Simulation summary

## brannerite-type copper metavanadate (C2/m), point defect Vac$_\text{O}^{0}$, 4i, frac. coords. 0.35 0 0.89, μ_O at the O-rich limit
r²SCAN results
defect formation energy: 1.86 eV

## HoPd2Ge2 (I4/mmm), neutral Ho vacancy, Ho-rich
r²SCAN results
defect formation energy: 4.11 eV

## tetragonal Pt$_{3}$Si$_{4}$Sr$_{2}$Zn (P$\bar{4}$m2), point defect V$_\text{Sr}^{0}$, at the Sr-rich extreme
r²SCAN results
defect formation energy: 3.88 eV

## Zr5Al3C (P63/mcm), neutral C vacancy, C-rich
r²SCAN results
defect formation energy: 1.28 eV

## trigonal O$_{2}$Sn$_{3}$Sr$_{9}$ (P$\bar{3}$m1), point defect V$_\text{Sr}^{0}$, 6i, frac. coords. 0.17 0.83 0.33, μ_Sr at the Sr-rich limit
r²SCAN results
defect formation energy: 0.62 eV

## orthorhombic GeSi$_{7}$Ti$_{4}$ (I2$_{1}$2$_{1}$2$_{1}$), point defect V$_\text{Ti}^{0}$, 4c site (0, 0.25, 0.88), under Ti-rich conditions
r²SCAN results
defect formation energy: 3.89 eV

## tetragonal gadolinium molybdate (P$\bar{4}$2$_{1}$m), point defect V$_\text{O}^{0}$, Wyckoff position 8f (0.0, 0.23, 0.7), in the O-rich limit
r²SCAN results
defect formation energy: 5.09 eV

## filled skutterudite Fe$_{4}$P$_{12}$Y, point defect V$_\text{Fe}^{0}$, at the Fe-rich extreme
r²SCAN results
defect formation energy: 3.27 eV

## AgCuGa2O4 (P-6m2), neutral Cu vacancy, Cu-rich
r²SCAN results
defect formation energy: 0.82 eV

## chalcopyrite magnesium germanium arsenide, point defect V$_\text{Ge}^{0}$, at the Ge-rich extreme
r²SCAN results
remark: ends as As on Ge's site beside a vacancy of As
defect formation energy: 1.97 eV

## monoclinic barium diselenite (P2$_{1}$/c), point defect V$_\text{O}^{0}$, 4e site (0.12, 0.04, 0.16), under O-rich conditions
r²SCAN results
defect formation energy: 2.09 eV

## Ga4Al5 (Cmmm), neutral Al vacancy, site 2c at 0.5 0 0.5, Al-rich
r²SCAN results
defect formation energy: -0.06 eV

## monoclinic F$_{2}$FeO$_{2}$Sb (C2/c), point defect V$_\text{Sb}^{0}$, at the Sb-rich extreme
r2SCAN+U results
defect formation energy: 5.98 eV

## orthorhombic CaSiSr (Pnma), point defect V$_\text{Sr}^{0}$, at the Sr-rich extreme
r²SCAN results
defect formation energy: 2.79 eV

## rhombohedral yttrium oxyfluoride, point defect V$_\text{Y}^{0}$, at the Y-rich extreme
r²SCAN results
defect formation energy: 13.77 eV

## beta-germanium nitride, point defect V$_\text{Ge}^{0}$, at the Ge-rich extreme
r²SCAN results
defect formation energy: 7.29 eV

## hexagonal As$_{3}$Ca$_{5}$ (P6$_{3}$/mcm), point defect V$_\text{Ca}^{0}$, under Ca-rich growth conditions, lattice site 4d (1/3, 2/3, 0)
r2SCAN+rVV10 results
defect formation energy: 1.50 eV

## tetragonal Ga$_{2}$Se$_{2}$Te (I4$_{1}$md), point defect V$_\text{Ga}^{0}$, at the Ga-rich extreme
r2SCAN+rVV10 results
defect formation energy: 2.96 eV

## tetragonal CaRu$_{4}$Sn$_{6}$ (I$\bar{4}$2m), point defect V$_\text{Sn}^{0}$, 8i, frac. coords. 0.18 0.18 0.71, μ_Sn at the Sn-rich limit
r²SCAN results
defect formation energy: 2.86 eV

## monoclinic CuLa$_{4}$O$_{7}$ (C2/m), point defect V$_\text{O}^{0}$, 2b position, fractional coordinates (0, 0.5, 0), oxygen-rich conditions
r²SCAN results
defect formation energy: 2.61 eV

## TiSnO4 (I41md), neutral O vacancy, site 8b at 0 0.19 0.76, O-rich
r²SCAN results
defect formation energy: 4.07 eV

## orthorhombic strontium peroxide (Pnma), point defect V$_\text{Sr}^{0}$, at the Sr-rich extreme
r²SCAN results
defect formation energy: 7.30 eV

## rhombohedral Fe$_{6}$Ge$_{4}$Zr (R$\bar{3}$m), point defect V$_\text{Fe}^{0}$, at the Fe-rich extreme
r²SCAN results
defect formation energy: 0.99 eV

## orthorhombic CdHgS$_{2}$ (Pna2$_{1}$), point defect V$_\text{S}^{0}$, lattice site 4a (0.08 0.62 0.63), μ_S at the S-rich limit
r2SCAN+rVV10 results
defect formation energy: 1.89 eV

## Ruddlesden-Popper barium orthostannate, point defect V$_\text{O}^{0}$, 4c site (0, 0.5, 0), under O-rich conditions
r²SCAN results
defect formation energy: 4.78 eV

## triclinic LaNbO$_{6}$Te (P$\bar{1}$), point defect V$_\text{Nb}^{0}$, 2i, frac. coords. 0.32 0.04 0.8, μ_Nb at the Nb-rich limit
r²SCAN results
defect formation energy: 12.90 eV

## Na8SnSb4 (Fd-3m), neutral Sb vacancy, Sb-rich
r2SCAN+rVV10 results
defect formation energy: 1.42 eV

## hexagonal PPdSr (P6$_{3}$/mmc), point defect V$_\text{Pd}^{0}$, at the Pd-rich extreme
r²SCAN results
defect formation energy: 1.35 eV

## Zr5Sn3O (P63/mcm), neutral Zr vacancy, site 4d at 1/3 2/3 0, Zr-rich
r²SCAN results
defect formation energy: 1.86 eV

## Dy3Ni6Al2 (Im-3m), neutral Al vacancy, Al-rich
r²SCAN results
defect formation energy: 2.59 eV

## triclinic Hf$_{3}$O$_{8}$Ti (P$\bar{1}$), point defect V$_\text{O}^{0}$, 2i, frac. coords. 0.44 0.16 0.83, μ_O at the O-rich limit
r²SCAN results
defect formation energy: 5.80 eV

## wurtzite MgSe (P63mc), neutral Se vacancy, Se-rich
r2SCAN+rVV10 results
defect formation energy: 4.51 eV